| Crystal | Symmetry | System | Functional | Result | observed |
|---|---|---|---|---|---|
| lanthanum digermanide | P-3m1, trigonal | - | DFT (PBEsol) | density 6.78 g/cm³; states at Fermi level 0.65 per eV per atom | LaGe2 (α-ThSi2 type, I41/amd): density = 7.059 g/cm³ (pycnometric) |
| NiFeMnAs | Cmcm, orthorhombic | - | DFT (r2SCAN) | density 7.46 g/cm³; energy above competing phases 67 meV/atom; cohesive energy 4.10 eV/atom; states at Fermi level 0.45 per eV per atom | - |
| V<sub>2</sub>BiKO<sub>6</sub> | I4mm, tetragonal | - | r2SCAN+U | density 5.50 g/cm³; energy above competing phases 37 meV/atom | - |
| Mo<sub>2</sub>Nb<sub>2</sub>N<sub>3</sub> | R-3m, rhombohedral | NM calculation | DFT (r2SCAN) | density 8.79 g/cm³; cohesive energy 6.39 eV/atom; states at Fermi level 0.30 per eV per atom | - |
| Mn11Fe2Al2Si3 | I-4m2 | - | DFT (r2SCAN) | density 6.41 g/cm³; cohesive energy 3.89 eV/atom; states at Fermi level 0.40 per eV per atom | - |
| InNb<sub>3</sub>H | Ama2, orthorhombic | - | DFT (r2SCAN) | density 8.43 g/cm³; energy above competing phases 20 meV/atom; cohesive energy 4.96 eV/atom; states at Fermi level 1.01 per eV per atom | - |
| LiInO2 | I41/amd | - | DFT (r2SCAN) | density 5.86 g/cm³; energy above competing phases -44 meV/atom; cohesive energy 4.36 eV/atom | - |
| MnNa<sub>2</sub>Br<sub>4</sub> | Cmmm, orthorhombic | - | r2SCAN+U+rVV10 | density 3.60 g/cm³; energy above competing phases 10 meV/atom | - |
| In<sub>2</sub>TlNaSe<sub>4</sub> | P-6m2, hexagonal | - | r2SCAN+rVV10 | density 6.33 g/cm³; energy above competing phases 20 meV/atom; cohesive energy 3.27 eV/atom | - |
| Y5Au2Sb | I4/mcm | - | DFT (PBE) | density 7.45 g/cm³; energy above competing phases 11 meV/atom; cohesive energy 4.51 eV/atom; states at Fermi level 0.91 per eV per atom | - |
| SrMgC4 | P42/nnm | - | DFT (r2SCAN) | density 2.09 g/cm³; energy above competing phases 225 meV/atom; cohesive energy 5.52 eV/atom | - |
| Ga<sub>4</sub>Mn<sub>3</sub>Si<sub>3</sub>N<sub>10</sub> | P1, triclinic | - | DFT (r2SCAN) | density 5.09 g/cm³; energy above competing phases 82 meV/atom; cohesive energy 4.95 eV/atom | - |
| VTiB<sub>3</sub> | Cmcm, orthorhombic | - | DFT (r2SCAN) | density 5.02 g/cm³; energy above competing phases 21 meV/atom; cohesive energy 6.60 eV/atom; states at Fermi level 0.15 per eV per atom | - |
| trimagnesium dibismuthide | R32, rhombohedral | - | DFT (PBE) | density 5.36 g/cm³; energy above competing phases 56 meV/atom; cohesive energy 2.08 eV/atom; states at Fermi level 0.03 per eV per atom | Mg3Bi2 (hexagonal, P-3m1): density = 5.94 g/cm³ |
| Pb<sub>3</sub>F<sub>10</sub> | C2/m, monoclinic | - | r2SCAN+rVV10 | density 5.57 g/cm³; cohesive energy 3.61 eV/atom | - |
| BaCuMnS3 | Cmcm | - | DFT (r2SCAN) | density 4.73 g/cm³; cohesive energy 4.26 eV/atom; states at Fermi level 0.459 per eV per atom | - |
| ReMnGe3 | Pnc2 | - | DFT (r2SCAN) | density 9.85 g/cm³; energy above competing phases 108 meV/atom; cohesive energy 4.44 eV/atom; states at Fermi level 0.22 per eV per atom | - |
| CrMgF<sub>6</sub> | R-3, rhombohedral | - | r2SCAN+U | density 3.29 g/cm³; energy above competing phases -41 meV/atom | - |
| LuTl<sub>2</sub>F<sub>5</sub> | Cmcm, orthorhombic | - | DFT (r2SCAN) | density 7.89 g/cm³; energy above competing phases 36 meV/atom; cohesive energy 4.73 eV/atom | - |
| MnP-type PtGe | Pnma | - | DFT (PBE) | density 13.18 g/cm³; energy above competing phases -36 meV/atom; cohesive energy 5.10 eV/atom; states at Fermi level 0.27 per eV per atom | - |
| SiH3Cl | Cmc21 | - | r2SCAN+D4 | density 1.38 g/cm³; energy above competing phases -7 meV/atom | - |
| CoBO<sub>3</sub> | P6<sub>3</sub>/m, hexagonal | - | r2SCAN+U | density 4.33 g/cm³; energy above competing phases 127 meV/atom | - |
| Cr2PSe3Cl3 | Cc | - | DFT (PBE) | density 3.60 g/cm³; energy above competing phases 22 meV/atom; cohesive energy 3.34 eV/atom | - |
| CoAlCr2O6 | R3 | - | r2SCAN+U | density 5.19 g/cm³; energy above competing phases 58 meV/atom | - |